Calculated properties

With HSE06, we obtain for a (010)-oriented film of MnIr5 (thickness ≈ 11 Å, Pt substituted for the outermost Ir) a work function Φ of 5.31 eV.

Calculations on Cu2In2Sb(110) surface (C2/m, #12) (10.5 Å thick film) with BEEF-vdW yield a work function Φ of 4.50 eV.

With HSE06, we obtain for the (110) surface of Mn2RuSn (F-43m) (8.6 Å film) (remark: doubtful) a work function Φ of 4.50 eV.

Calculations on VCr4Al(101) surface (P4/mmm, #123) (10.9 Å thick film) with r²SCAN (remark: doubtful) yield a work function Φ of 3.95 eV.

Calculations on V3B4(010) surface (Immm, #71) (4.5 Å thick film) with r²SCAN yield a work function Φ of 4.65 eV.

With HSE06, we obtain for the (001) surface of RhNi4Cu4 (I4/mmm) (7.0 Å film) (remark: doubtful) a work function Φ of 4.23 eV.

Calculations on In2AlN3(10-10) surface (P-3m1, #164) (13.6 Å thick film) with r²SCAN+D3(BJ) yield a work function Φ of 5.10 eV.

With r²SCAN, we obtain for the (10-10) surface of PtPd3Te8 (P-3m1) (10.5 Å film) a work function Φ of 4.98 eV.